Computed values

When Si on Mg's site in wadsleyite (Mg2SiO4) (Imma) (site 8g at 0.25 0.63 0.25) is calculated with r2SCAN with HSE06 band edges (remark: further charges may be stable), the emission linewidth at room temperature for hole capture by the 0 charge state is 0.87 eV. When the O_N-B_Si associate in disilicon dinitride oxide (Cmc2_1) is calculated with HSE06, the pair binding energy (positive means attraction) for Fermi energy at the valence band edge is 0.68 eV, the pair binding energy (positive means attraction) for Fermi energy at mid-gap is 2.01 eV and the pair binding energy (positive means attraction) for neutral pair from neutral constituents is 5.59 eV. When the (0 0 1) face of SnHg2S2Br2 (P2_1/c) (terminated by 2 Br (out of HgBr2), with Sn, S and Sn beneath, from the bulk band edges) is calculated with r2SCAN+rVV10, the EA is 3.98 eV. We ran r2SCAN+rVV10 on the (100) surface of TiGeTe6 (C2/m) (ending in 2 Te over 2 Te and Te) and found that its calculated surface electronic gap is 0.38 eV. We ran r2SCAN+rVV10 with HSE06 band edges on Mn_In in AlIn2Sb3 (I-4m2) and found that its (-/0) thermodynamic transition level above the valence band edge is 0.12 eV and its (-/0) thermodynamic transition level below the conduction band edge is 0.82 eV. We ran r2SCAN with HSE06 band edges on Li_Mg in ordered Mg0.5Zn0.5S (P-4m2) and found that its (-/0) thermodynamic transition level above the valence band edge is 0.89 eV and its (-/0) thermodynamic transition level below the conduction band edge is 2.92 eV. When interstitial Na (Na_i) diffusion in molybdenum disulfide (bulk 2H, +1 charge state) is calculated with RPA+ on r2SCAN's orbitals (remark: r2SCAN's barrier changed by -0.16 eV from the smaller supercell to the larger, so it may not be converged in the cell's size; this method missed its lab check), the (0 0 1) in-plane migration barrier is 1.18 eV. When a neutral S vacancy in 1T-HfS2 (P-3m1) (S-rich) is calculated with r2SCAN+rVV10, the energy of formation is 4.19 eV. We ran r2SCAN on the (1 0 0) face of Al7Fe2MgLa (Pbam) (Al-terminated, with Mg beneath) and found that its γ_surf is 1.22 J m⁻². When H_i in GaMgAgSe3 (Cm) is calculated with r2SCAN+rVV10 with HSE06 band edges, the (-/+) thermodynamic transition level above the valence band edge is 0.95 eV and the (-/+) thermodynamic transition level below the conduction band edge is 0.35 eV. We ran r2SCAN on an isolated Ni impurity in Cu3AsS4 (P-43m) (remark: it replaces As) and found that its dissolution enthalpy under solute-saturated conditions is 0.07 eV, its volume change is -10.0 Å³ per solute atom and its impurity moment μ_imp is 0.9 Bohr magnetons. We ran PBE0 on the F_i-Lu_Hf associate in monoclinic hafnium oxide (P2_1/c) (remark: Lu_Hf–F_i can rearrange into a lower defect; F_i can rearrange into a lower defect) and found that its pair binding energy (positive means attraction) for Lu_Hf′ + F_i′ -> (Lu_Hf-F_i)′′ is 0.12 eV. We ran HSE06 on the (0 0 1) face of CrYO4F (C2/m) (O-terminated, with Cr beneath, from the bulk band edges) and found that its ionisation energy is 9.44 eV. We ran r2SCAN on the (21-30) face of rambergite (manganese sulfide) (MnS-terminated, with MnS beneath) and found that its displacement of surface manganese atoms away from the middle of the slab is -0.56 angstrom and its displacement of surface sulfur atoms away from the middle of the slab is 0.11 angstrom. We ran r2SCAN on the (1 0 0) face of MnCuSr2O3S (P4/nmm) (MnCuSr2O3S-terminated, with MnCuSr2O3S beneath) and found that its mean of the two principal surface stresses (tension positive) is 0.8 N/m. We ran HSE06 on a random solid solution of Mo(S1−xOx)2 (x = 0.372) (R3m) and found that its calculated band gap with SOC is 1.42 eV, its smallest direct gap among the calculated k-points is 2.41 eV and its calculated bowing constant of the band gap is -0.44 eV. We ran r2SCAN on the (1 1 0) face of half-Heusler PtMgSb (PtMgSb-terminated, with PtMgSb beneath) and found that its γ_surf is 0.99 J m⁻². When the (0 1 1) face of C6H3B3F9K3 (P-1) (F-terminated, with F, a half-occupied layer of K, BF, H and F beneath, from the bulk band edges) is calculated with HSE06, the ionisation energy is 7.29 eV. When Cl_O in YLa3O6 (R-3) (Wyck. 18f, x/a = 0.03, y/b = 0.21, z/c = 0.41) is calculated with r2SCAN with HSE06 band edges, the unpaired electron number in the q = +1 state is 0.00 and the unpaired electron number in the q = 0 state is 1. We ran HSE06 on V_Zn in ZnSr2N2 (I4/mmm) (remark: further charges may be stable) and found that its (2+/3+) thermodynamic transition level above the valence band edge is 0.27 eV, its (2+/3+) thermodynamic transition level below the conduction band edge is 1.41 eV, its (+/2+) thermodynamic transition level above the valence band edge is 0.91 eV and its (+/2+) thermodynamic transition level below the conduction band edge is 0.77 eV. When the (1 1 2) face of D022 Pd3V (I4/mmm) (Pd3V-terminated, with Pd3V beneath) is calculated with r2SCAN, the γ_surf is 1.69 J m⁻². When the (110) surface of ScGa (Cmcm) (ending in Sc over Ga) is calculated with r2SCAN, the E_vac − EF is 2.67 eV. We ran r2SCAN on the V_Sb-Zn_Ga associate in zinc blende gallium antimonide (F-43m) (remark: v_Sb can rearrange into a lower defect) and found that its pair binding energy (positive means attraction) for Zn_Ga′ + V_Sb• -> (Zn_Ga-V_Sb)× is 0.57 eV. When Mo_Si in diamond cubic silicon (in the growth regime where the defect forms most readily) is calculated with r2SCAN with HSE06 band edges (remark: further charges may be stable), the formation energy with the Fermi level at midgap is 4.23 eV.